Cd2HgSeTe2 (space group #36) by PET-OMat-S (machine-learned potential) -> softest optical mode frequency at q = 0 (negative if unstable) 24.81 cm-1
RuNi4Al5 (space group #12), (100) surface, t_film = 11.8 Å by TM -> vacuum work function 4.38 eV
Sc3RuCo2Sn3 (space group #189) by vdW-DF2 (remark: doubtful) -> largest on-site spin moment 0.322 μB
beta-MgMoO4 (space group C2/m), Ag substituting for Mo (site 1 of 2), 1 in 4 by HSE06 -> lattice constant a 10.75 Å, b 8.715 Å, lattice parameter c 7.020 Å, average distance from the impurity site to the 4 nearest atoms 1.948 Å, change in cell volume per atom -1.897 %
NaCl-type gallium(II) telluride, (001) surface, t_film = 14.5 Å by PBEsol -> DOS near EF (about ±0.2 eV) 0.463 states/eV per atom
CsRbTeF6 (space group #143) by DD-RSH-CAM -> computed largest spacing between adjacent energy levels near the Fermi level 9.147 eV, computed HOMO-LUMO gap 9.147 eV
Sc3Sb2Te, (010) film, about 12 Å thick ({110} on the underlying cubic axes) by PBEsol -> lattice constant a 4.105 Å, b 7.104 Å, average nearest-neighbour interatomic distance 2.864 Å, height difference Δz between the highest and lowest atoms 10.68 Å
KInIBr2 (space group #1) by SCAN+rVV10 (remark: doubtful: it includes the strain energy of another functional's geometry) -> mixing energy relative to KInI3 and KInBr3 in the R3 structure 3.767 meV/atom
Cr8N (space group #136), (100) surface, t_film = 16.5 Å by HSE12 -> vacuum work function 4.71 eV
YFeCrSi2 (space group #119), (100) surface, t_film = 5.8 Å by r2SCAN -> net spin moment 0.93 μ_B/atom
BaMg2AgIn (space group I4mm), neutral Mg vacancy, 45-atom cell by r2SCAN -> mean outward NN displacement Δr around the defect 0.006 Å, maximum host-atom displacement Δr_max 0.390 Å
ordered SnSe0.625S0.375 (space group #1) by rev-vdW-DF2 -> atomic volume 26.2 Å3/atom
ordered Cd0.4Zn0.6S0.6Se0.4 (space group #8), neutral S vacancy (next to 1 Cd and 3 Zn), 30 atoms per supercell by DD-RSH-CAM -> computed largest spacing between adjacent energy levels near the Fermi level 2.236 eV, computed HOMO-LUMO gap 2.236 eV
TaNbMoP3 (space group #38) by HSE06 (remark: doubtful: it includes the strain energy of another functional's geometry) -> formation enthalpy -1.00 eV per atom
Ti3Cu2Al4 (space group #12) by PET-OMAD-S (machine-learned potential) -> softest optical mode frequency at q = 0 (negative if unstable) 99.51 cm-1
FrBe2BO3F2 (space group #155), neutral O vacancy, 36 atoms per supercell by HSE06 -> computed largest spacing between adjacent energy levels near the Fermi level 4.784 eV, computed HOMO-LUMO gap 4.784 eV